Calculated properties

Compound & Symmetry & Case & Functional & Remark & Surface formation energy [J/m2] \\
\hline
Ca2Mg6Y & P6/mmm & (10-10) surface, 7.9 Å film & DFT-HSE06 & doubtful: it includes the strain energy of another functional's geometry & 0.69 \\